Simulation summary

At the SOGGA level, AgEuFSe (P4/nmm, no. 129) ([110] axis strained uniaxially by +1%) shows a magnetic moment per atom of 1.74 μ_B/atom.

At the r²SCAN level, IrCoNi2Si2 (P4mm) (on the lattice of IrPdNi2Si2) shows a magnetic moment per atom of 0.26 μ_B/atom.

According to HSE06, FI3Li2V (Immm, no. 71) has a magnetic moment per atom of 0.43 μ_B/atom.

At the LAK level, CdO6RuSr2 (C2/m, no. 12) shows a magnetic moment per atom of 0.20 μ_B/atom.

At the LDA level, ordered MnS0.25Se0.25Te0.5 (R3m, no. 160) (lattice parameters set to Zn4SSeTe2 values) shows a magnetic moment per atom of 2.19 μ_B/atom.

According to rMS-RPBEl, Ir2Ni (P-3m1, no. 164) ([11-20] axis strained uniaxially by +2%) has a magnetic moment per atom of 0.12 μ_B/atom.

According to PBEsol, Cu2MnSe4Si (I-42m, no. 121) ((001)-plane biaxial strain: +1.6%, cell clamped out of plane) has a magnetic moment per atom of 0.62 μ_B/atom.

At the MS0 level, Co4Ni (Immm, no. 71) shows a magnetic moment per atom of 1.56 μ_B/atom.

At the r²SCAN level, CrRh5 (Cmmm, no. 65) shows a magnetic moment per atom of 0.13 μ_B/atom.

At the r²SCAN level, Co3Mn4Ni (P4/mmm, no. 123) shows a magnetic moment per atom of 2.14 μ_B/atom.

According to BLYP, FeO3Ti (Amm2, no. 38) has a magnetic moment per atom of 0.80 μ_B/atom.

According to WC, LaNiO2 (P4/mmm) (-3% biaxial strain in the (100) plane, other dimensions held) has a magnetic moment per atom of 0.00 μ_B/atom.

According to HSE06, Ge2MgO6Ru (C2/m, no. 12) (lattice parameters set to MgRuPb2O6 values) has a magnetic moment per atom of 0.18 μ_B/atom.

According to rev-vdW-DF2, ordered FeTaTe0.5Se2.5 (Pm, no. 6) (remark: not the ground state) has a magnetic moment per atom of 0.48 μ_B/atom.

At the PBEsol level, BaMnSb (P4/nmm, no. 129) (remark: not the ground state) shows a magnetic moment per atom of 1.31 μ_B/atom.

According to HSE06, AgAl3Ti2 (R-3m, no. 166) has a magnetic moment per atom of 0.34 μ_B/atom.